r²SCAN predicts that a substitutional phosphorus impurity at the silicon site (P_Si) in 4H-SiC (lattice site of multiplicity 2 and Wyckoff letter a, bonded to 4 C, bond lengths averaging 1.88 Å) has a Bader charge of the P atom (defect charge +1) of 2.56 e. RPBE//r2SCAN+rVV10 gives the etch step (*Ge)GeCl3 + *Ge-Cl → *Ge + *Ge + GeCl4(g) (GeCl4 leaving, with a neighbour's Cl; once the site has reacted with 2 Cl2) on Si0.5Ge0.5(100)-(2×1) surface, each dimer atom capped by one Cl (starting geometry around one Ge atom: Ge-Cl bond of 2.24 Å, Ge-Si bonds of 2.38, 2.38 and 2.43 Å, in a cell of 1.22 nm²) (remark: r2SCAN+rVV10 missed its lab check on desorption; includes the strain of a crowded layer; one random arrangement of the alloy) a reaction energy (to the separated products) of -2.66 eV and a desorption energy of the gaseous product of -0.16 eV. RPBE + transition-state theory with r2SCAN vibrations gives the silicon self-interstitial (Si_i) in CaSi [Cmcm, orthorhombic] (remark: the same calculation in r2SCAN missed its lab check on diffusion in compounds; a lower path may exist) a log10 of the defect's own diffusion coefficient in cm²/s at 300 °C (along a) of -7.5. PBE0-D3(BJ) gives the gas-phase reaction SiMe2(NMe2)2 + H2O → SiMe2(NMe2)(OH) + HNMe2 (remark: not checked against measurements; the barrier from the reactants' complex may be much higher) an activation enthalpy at 298 K (one step, from separated reactants) of 80.4 kJ/mol and an activation entropy at 298 K and 1 bar (one step, from separated reactants) of -163 J/(mol K). optB88-vdW//r2SCAN+rVV10 predicts that the reaction Hf(OiPr)4 → Hf(OiPr)3* + OiPr* (with further changes of bonds; Hf(OiPr)4 = tetraisopropoxohafnium) on Cu2O(100) slab with 5.6 bridge-bonded OH per nm² (native Cu oxide model) (1.43 nm² surface unit cell) (remark: not checked against measurements; other bonds change too) has a reaction energy (from the separated reactants to the adsorbed products, with the surface annealed) of -1.71 eV. ωB97M-V/C-PCM//B3LYP-D4 predicts that HF-promoted aqueous Si–Cl hydrolysis in SiH2(SiH3)–Cl (a model cluster for Si after halogen etching) (3 additional explicit H₂O, etchant at 1 mol L⁻¹, associative reaction path) (remark: this method missed its lab check; the change with temperature is unreliable; rough, as its top isn't a saddle) has a log10 of the Eyring rate per bond in s⁻¹ (80 °C, 1 mol/L of etchant) of 5.7. PBEsol ΔSCF on r2SCAN geometries gives an O atom (bonded to 1 Ti at 1.98 Å and 2 Zr at 2.04 to 2.17 Å; 2.5 Å from the defect's centre; 1.9 Å into the monoclinic ZrO2(010) from the electrode's outer plane) at an O vacancy (2.0 Å into the monoclinic ZrO2(010) from the electrode's outer plane) in a stack of monoclinic ZrO2(010) between TiN(001) electrodes with 5.5 more O per nm² (remark: atoms' shifts narrowly missed their lab check; one small model of the interface; includes a wider rearrangement of the stack; atoms move off their sites; the defect has rebonded away from its first site; the oxide's binding energies are probably too high) a core-level O 1s binding energy (from the Fermi level, calibrated to one measured line) of 530.45 eV. vdW-DF2 gives NH3 adsorbed on bare RuAl(110) (coverage 1.00 per nm², intact) (remark: the same calculation in r2SCAN+rVV10 missed its lab check) an adsorption energy (negative if bound) of -0.78 eV. r2SCAN-D4//ωB97X-D3(BJ) gives gaseous AlMe3(py) (name: trimethyl(pyridine)aluminium) (remark: not checked against measurements) a vertical ionization energy of 8.15 eV, an adiabatic ionization energy of 7.34 eV, a vertical electron affinity of 0.40 eV, an adiabatic electron affinity of 0.89 eV and an anion vertical detachment energy of 1.08 eV. HSE06 on r2SCAN geometries gives a Ga atom (bonded to 4 O; 3.08 Å from the defect) at interstitial H (charge -1; as H on metal; nearest metals Zn at 1.7 Å, Ga at 1.8 Å, Zn at 2.2 Å, Ga at 2.9 Å and Ga at 3.1 Å) in amorphous InGaZnO4 with a low mass density of 5.53 g cm⁻³ (remark: such values missed their lab check; a learned potential made the glass; usually not the lowest form at this charge) a quadrupole coupling C_Q of ⁷¹Ga of 18.7 MHz. ωB97M-V//ωB97X-D3(BJ) gives gaseous CoMe(CO)2 (name: dicarbonyl(methyl)cobalt) (remark: a ground state's spin is unsure; spin-contaminated) a change in the cation's energy on relaxing from the neutral's geometry of -0.70 eV. transition-state theory on rev-vdW-DF2//r2SCAN+rVV10 predicts that the reaction O-H* + Hf(OtBu)4 → O-Hf(OtBu)3* + tBuOH (Hf(OtBu)4 = tetrakis(tert-butoxo)hafnium) at a full inhibitor layer of butanethiol (bound by BuSH + OH* → C4H9S* + H2O; 3.3 per nm²), less one molecule per cell, on a-HfO2 with a surface OH coverage of 6.7 per nm² (10 Pa gas pressure, 1.19 nm² cell) (remark: not checked against measurements; an unconfirmed saddle; crowded by its periodic images; one patch of a glass that a learned potential made; the separated products may be too high; with estimated vibrations) has a log10 of the net rate per site in s⁻¹, ignoring competing reactions (150 °C) of -2.3, a log10 of the net rate per site in s⁻¹, ignoring competing reactions (250 °C) of -3.2 and a log10 of the net rate per site in s⁻¹, ignoring competing reactions (350 °C) of -3.7. RPBE on r2SCAN geometries predicts that vacancy-mediated magnesium diffusion in TiSi2 [Fddd, orthorhombic] (substitutional on the Si site, paired with a Si vacancy, a < b < c setting, chemical potentials limited by the elemental phases or spontaneous vacancy formation, competing compounds neglected) (remark: the same calculation in r2SCAN missed its lab check; diffusion in real samples may be far faster) has an activation energy of diffusion with equilibrium vacancies (Ti-rich) of 2.17 eV and an activation energy of diffusion with equilibrium vacancies (Si-rich) of 2.94 eV. GGA-PBEsol gives diffusion of the interstitial N in bulk θ-CuAl2 (remark: not checked against measurements) a migration barrier of 1.55 eV. r²SCAN gives the P6₃mc phase of GaN with 2.08% of its nitrogen atoms replaced by silicon (9.2×10²⁰ cm⁻³) (periodic arrangement of neutral dopant atoms, cell size and shape as in the undoped r2SCAN bulk) (remark: not checked against measurements) a mean linear lattice strain if the cell were freed of 0.517 %, a lattice strain along c if the cell were freed of 0.696 %, a lattice strain perpendicular to c if the cell were freed of 0.427 %, a linear lattice strain per dopant density of 5.64 Å³ and a computed change in the band gap from the dopants' lattice strain alone of -0.113 eV. r2SCAN+rVV10//rev-vdW-DF2 predicts that Ru(CH2CHCH2)* → Ru(CH2CCH2)* + H* on Ru(0001) (remark: the same calculation in rev-vdW-DF2 missed its lab check) has an activation barrier from the adsorbed reactant of 0.53 eV. r²SCAN gives nickel-vacancy-assisted migration of nickel-site gold in MnP-type NiSi (path: the lowest for long-range travel along one line) (remark: a rival form or path lies close; not checked against measurements) a lowest principal value of the saddle's elastic dipole less the ground state's orientation average (positive if it expands the crystal) of -0.1 eV, a middle principal value of the saddle's elastic dipole less the ground state's orientation average (positive if it expands the crystal) of 3.4 eV and a highest principal value of the saddle's elastic dipole less the ground state's orientation average (positive if it expands the crystal) of 6.3 eV. r2SCAN on r2SCAN+rVV10 geometries predicts that a surface Si atom (bonded to 3 Si, and to Si of the adsorbate; level with the adsorbate-free surface's top heavy atom) beside the adsorbed product of the step Si-H* + SiHCl3 → Si-SiHCl2* + HCl on hydrogen-passivated Si(100)-2×1 surface with a single H on every dimer atom (adsorbed at an areal density of 0.85/nm²) (remark: the product may have lower forms) has a Bader charge of Si (ground state) of 0.10 e and a Bader charge of Si (with the core hole, counting its charge) of -1.49 e. LDA gives TiO2 anatase (pseudomorphic (001) layer, biaxial strain ε_∥ = -3%, I41/amd, indexed on the ideal anatase cell with b ≥ a) (remark: not checked against measurements; its symmetry isn't settled) a lattice constant a of 3.630 Å, a lattice constant b of 3.630 Å, a lattice constant c of 9.952 Å and a volume per formula unit of 32.79 Å³. r2SCAN ΔSCF on r2SCAN+rVV10 geometries predicts that a surface O atom (bonded to 2 Al, and to W of the adsorbate; 0.6 Å above the adsorbate-free surface's top heavy atom) beside intact adsorbed WF6 on bare α-Al2O3(0001) (coverage 0.73 per nm²) (remark: its lab check passed, but had no case like this; partly dissociated, with a bond stretched by over 18%; at best metastable, as a reacted form is lower; a bond of the surface opens) has an initial-state part of the O 1s shift (relative to the substrate's own line) of 2.31 eV. r2SCAN+rVV10 gives the copper interstitial (Cu_i) in tungstenite (WS2) [P63/mmc, hexagonal] a Bader charge of the Cu atom (defect charge +1) of 0.58 e. r2SCAN+rVV10 predicts that one CO molecule in BPSG (Si28B6P4O75 model, Si:B:P = 14:3:2) (most favorable site in one cell, center to nearest glass atom 2.84 Å before insertion, shortest contact after insertion 2.89 Å for O–O, no thermal motion) (remark: the glass is a bond-switching model) has a harmonic wavenumber of the guest with the glass held still (highest mode) of 2190 cm-1, a harmonic wavenumber of the guest with the glass held still (2nd highest mode) of 170 cm-1, a harmonic wavenumber of the guest with the glass held still (3rd highest mode) of 140 cm-1, a harmonic wavenumber of the guest with the glass held still (4th highest mode) of 120 cm-1, a harmonic wavenumber of the guest with the glass held still (5th highest mode) of 80 cm-1 and a harmonic wavenumber of the guest with the glass held still (6th highest mode) of 40 cm-1. B2GP-PLYP-D3(BJ)//ωB97X-D3(BJ) gives NbO⁺ formation from gas-phase NbOBr (e⁻ + NbOBr → NbO⁺ + Br + 2e⁻) (remark: not checked against measurements) a thermochemical threshold energy at 0 K of 11.04 eV. ωB97M-V//ωB97X-D3(BJ) gives gaseous Ir(hfac)(CO)⁻ (anion of: carbonyl(hexafluoroacetylacetonato)iridium) a ground-state spin multiplicity of 2.